Task: estimate the r2SCAN result for oxygen vacancy near the a-SiO2/a-InGaZnO4 interface (5.5 Å into the amorphous SiO2 from interface 1, total charge +1, reaction: among the atoms of Si-H-Si, a step that breaks O-Si and Si-H and forms In-O, O-H and Si-Si) (remark: one path at one site in one model; not checked against measurements).
Answer: reaction energy ΔE_r (E_FS − E_IS) 1.53 eV

Q: What does r2SCAN on HSE06 geometries give for the Au_Si-N_Si associate in diamond cubic Si (charge -1, spin 1/2, about Cs symmetry, nucleus: Si with 4 Si at 2.31 to 2.36 Å, 3.83 Å from the atom with the most spin, mean of 2 alike) (remark: the isotropic part lacks core polarization)?
A: The isotropic hyperfine constant a(²⁹Si) is -22.7 MHz and the anisotropic ²⁹Si hyperfine constant b (A∥ = a + 2b) is -2.71 MHz.

Task: estimate the LAK on r2SCAN geometries result for an O atom (bonded to 3 Ga; 3.38 Å from the defect) at an O vacancy holding one H (charge -1; as H on metal; the missing O was bonded to 3 Ga; nearest metals Ga at 1.9 Å, Ga at 2.0 Å, Ga at 2.6 Å, Ga at 3.2 Å and Ga at 3.4 Å) in a-In-Ga-O (cation ratio In:Ga = 1:5) (remark: such values missed their lab check; a learned potential made the glass; metals trap two of the electrons, and in HSE06 such forms are almost never as stable as charge +1).
Answer: nuclear quadrupole coupling constant C_Q of ¹⁷O 5.16 MHz

Q: What does r2SCAN give for a Ga atom (bonded to 4 O; to 5 O without the defect; 2.75 Å from the defect) at interstitial H (charge +1; as a hydroxyl; nearest metals Zn at 2.2 Å, Ga at 2.4 Å, In at 2.7 Å, Ga at 2.8 Å and In at 2.9 Å) in am-InGaZnO4 (remark: not checked against measurements; a learned potential made the glass; without the cell's charged background, about 0.2 eV higher per unit of positive charge; with the core hole its sign may differ)?
A: The Ga 1s binding energy shift in the initial-state approximation, relative to the Ga mean in the pristine film is 0.26 eV and the initial-state contribution to the Ga 1s binding energy shift, referenced to the same atom with no defect present is 0.16 eV.

Q: What does r2SCAN give for an H atom (of a hydroxyl; nearest O at 0.994 and 1.68 Å; its O has In at 2.18 Å (which has 6 O), In at 2.23 Å (6 O), In at 2.30 Å (5 O)) at interstitial H (charge -1; as a hydroxyl; nearest metals In at 2.7 Å, In at 2.7 Å, In at 2.7 Å, In at 2.8 Å and In at 2.9 Å) in a-In-Ga-O (cation ratio In:Ga = 3:1) (remark: such values missed their lab check, which had only other elements; a learned potential made the glass; it may ionize in a larger cell; metals trap two of the electrons, and in HSE06 such forms are almost never as stable as charge +1)?
A: The ²H quadrupolar coupling constant (C_Q) is 0.204 MHz and the EFG asymmetry parameter η is 0.04.

Task: estimate the RPBE ΔSCF on r2SCAN+rVV10 geometries result for a C atom (bonded to 3 H and N) of gaseous methyl isocyanide (CNMe) (isolated molecule).
Answer: C 1s XPS binding energy on the vacuum scale with single-line experimental calibration 293.28 eV and ΔBE(C 1s) vs. gas-phase CH4 (reference C bonded to 4 H) 2.44 eV

Task: estimate the r2SCAN+rVV10 result for a gain peak (mostly the C-H stretch of CH3 bonded to N; the higher in wavenumber of 2 such) in the infrared difference spectrum (after less before, reacting groups only, field normal to the surface, 20 cm-1 line width) of the step N-H* + Hf(NMe2)4 → N-Hf(NMe2)3* + HNMe2 on β-Si3N4(0001) with 6.0 NH2/nm² and 6.0 NH/nm² (A_cell = 1.5 nm²) (remark: not checked against measurements; the product may have lower forms).
Answer: gain in integrated IR intensity per cell, taken as that of one line of matching height 15 km/mol

Task: estimate the PW6B95-D3(BJ)//ωB97X-D3(BJ) result for the entrance-channel complex of the gas-phase Si(CH3)3(OCH3) + C6H5OH → Si(CH3)3(OC6H5) + CH3OH reaction (singlet; second reactant: a molecular model of a phenolic hydroxyl; surface modeled: an oxidised carbon mask, or a resist) (remark: not checked against measurements).
Answer: H − H(separated reactants) at 298 K -31.9 kJ/mol